Simulation summary

Q: What does r2SCAN+rVV10 give for ZnGeP2(101) (I-42d) grown on CuGaSe2(101) (I-42d), lattice match 2 (remark: this method missed its lab check)?
A: The valence offset (film less substrate) is -0.11 eV.

Task: estimate the r2SCAN+rVV10 with dielectric-dependent hybrid r2SCAN band edges result for AlP(100) (F-43m) grown on CuCl(100) (F-43m), lattice match 2 (remark: this method missed its lab check).
Answer: valence offset (film less substrate) -0.10 eV